According to rev-vdW-DF2, the SiH/Ir(111) adsorption system (remark: this method missed its lab check) has a formation energy relative to SiH4(g) and H2(g) of -2.11 eV.